Simulation summary

1. tantalum niobium molybdenum carbide Ta$_{2}$Nb$_{2}$Mo$_{2}$C$_{3}$ (C2/m): DFT-PBEsol density of states N(E) averaged over approximately E$_{F}$ ± 0.2 eV 0.371 states/eV per atom
2. InScO3 (R3m): DFT-PBE (remark: doubtful) density of states N(E) averaged over approximately E$_{F}$ ± 0.2 eV 0.073 states/eV per atom
3. ruthenium aluminide (RuAl) (R-3m): DFT-PBE density of states N(E) averaged over approximately E$_{F}$ ± 0.2 eV 0.692 states/eV per atom, average Fermi velocity 4.440 10⁵ m/s
4. Ni-Cu-Al compound NiCuAl (I-4m2): DFT-r2SCAN density of states N(E) averaged over approximately E$_{F}$ ± 0.2 eV 0.532 states/eV per atom, average Fermi velocity 7.225 10⁵ m/s
5. zirconium niobium nitride ZrNb$_{4}$N$_{5}$ (Immm): DFT-PBEsol density of states N(E) averaged over approximately E$_{F}$ ± 0.2 eV 0.359 states/eV per atom
6. ordered Si$_{0.5}$Sn$_{0.5}$ (Cm): DFT (LDA) (remark: doubtful) density of states N(E) averaged over approximately E$_{F}$ ± 0.2 eV 0.070 states/eV per atom
7. ordered Hf$_{0.8}$Zr$_{0.2}$N (R-3m), +3% equibiaxial strain in (010): DFT-PBE density of states N(E) averaged over approximately E$_{F}$ ± 0.2 eV 0.309 states/eV per atom
8. Ru-Rh compound Ru$_{3}$Rh (P-6m2), -1% equibiaxial strain in (0001): WC density of states N(E) averaged over approximately E$_{F}$ ± 0.2 eV 0.885 states/eV per atom, average Fermi velocity 5.280 10⁵ m/s
9. barium strontium aluminum germanide BaSrAl$_{7}$Ge (P4mm), +3% biaxial (001) strain at constant perpendicular cell length: PBE+D3 density of states N(E) averaged over approximately E$_{F}$ ± 0.2 eV 0.339 states/eV per atom
10. Ge7Sn3 (Imm2): DFT-r2SCAN (remark: doubtful) density of states N(E) averaged over approximately E$_{F}$ ± 0.2 eV 0.018 states/eV per atom
11. La$_{2}$NiSiO$_{6}$ (P4/mmm), external pressure of 9 GPa: DFT-PBEsol (remark: not the ground state) density of states N(E) averaged over approximately E$_{F}$ ± 0.2 eV 0.144 states/eV per atom, degree of spin polarisation around E$_{F}$ -57.44 %, maximum local spin moment 0.406 μB
12. NiAuSn8 (C222): DFT-PBEsol density of states N(E) averaged over approximately E$_{F}$ ± 0.2 eV 0.389 states/eV per atom, G$_{VRH}$ 24.89 GPa, Young's modulus (Voigt–Reuss–Hill average) 66.25 GPa